Simulation summary

1. oxygen monovacancy in the near-interface region of nitrogen-incorporated SiO2 on the 4H-SiC polar faces, 1.5 Å into the amorphous SiO2 from interface 2, the C face, (000-1), of 4H-SiC against nitrided SiO2, at a site bonded to 2 Si: HISS (remark: one site in one model; a metastable level in HSE06; the same calculation in HSE06 missed its lab check) trap energy ET − EV for the +2/+1 transition, with EV of 4H-SiC 1.05 eV, trap energy ET − EV for the +1/0 transition, with EV of 4H-SiC 0.71 eV